| crystal | space group | system | measured | method | result |
|---|---|---|---|---|---|
| monoclinic Cs3Bi7Se12 | Cm | (010) facet | - | DFT-r2SCAN | surface energy σ 0.4 J m⁻² |
| olivine-type Mn2SiS4 | Pnma | - | - | DFT-r2SCAN | ΔH_f -1.0 eV per atom |
| scheelite-type silver pertechnetate | - | - | - | DFT-HSE06 | calculated minimum vertical gap between the valence and conduction bands 2.92 eV; calculated SOC-corrected band gap 2.69 eV |
| monoclinic ZnSnSbAs | Cc | - | - | the study of doping limits (r2SCAN+rVV10, against HSE06's band edges) | n-type Fermi-level pinning position below the conduction band edge -0.08 eV; p-type dopability limit above the valence band edge -0.40 eV; doping limit (lesser of n-type and p-type) -0.40 eV |
| monoclinic CaCuF5 | C2/c | - | - | DFT-r2SCAN | maximum magnetic moment on an individual atom 1.19 Bohr magnetons; magnetic polarization J 0.00 T; energy of the lowest non-ferromagnetic order relative to the ferromagnetic state -104 meV per magnetic atom |
| rhombohedral elemental selenium | R-3 | - | Se (phase not stated): bulk modulus = 9.1 GPa (298 K, isothermal) | r2SCAN+rVV10 | B_0 16 GPa |
| triclinic Ba16BiAl31O64 | P1 | - | - | DFT-r2SCAN | density ρ 4.23 g/cm3; formation energy ΔE_cp relative to the most competing phases 12 meV/atom; cohesive energy 6.20 eV per atom |
| orthorhombic Y2InGe2 | Cmmm | - | - | DFT-r2SCAN | ΔH_f -0.7 eV per atom |
| tetragonal Ga2SiTe | I-42d | (101) facet | - | HSE06, as a correction to r2SCAN+rVV10 | ionization energy I from DFT-HSE06 4.84 eV; hybrid-functional (HSE06) electron affinity at the most stable facet 3.47 eV |
| orthorhombic Mg2HgSe3 | Cmc21 | V_Mg (q = 0) defect | - | r2SCAN+rVV10 | vacancy-induced change in total magnetic moment 0.00 Bohr magnetons |
| orthorhombic Ho3CuSi2 | Pnma | - | - | DFT-r2SCAN | density ρ 7.82 g/cm3; formation energy ΔE_cp relative to the most competing phases -1 meV/atom; total density of states (TDOS) at E_F 0.58 per eV per atom |
| monoclinic Sb3O4F | P2/c | (100) facet | - | r2SCAN+rVV10 | surface energy σ 0.4 J m⁻² |